- wurtzite GaN (P63mc), fluorine in an interstitial position (F_i), charge 0, spin 1/2, about Cs symmetry, nucleus: Ga with 4 N at 1.96 to 1.97 Å, 2.63 Å from the atom with the most spin: DD-PBE0 on HSE06 geometries (remark: this charge is never the stable one; the isotropic part lacks core polarization) isotropic ⁶⁹Ga hyperfine coupling a -33.8 MHz, axial ⁶⁹Ga hyperfine coupling b (A∥ = a + 2b) 1.01 MHz